Q: What does LDA give for AlPb2VO6 (Amm2)?
A: The formation enthalpy is -2.37 eV/atom.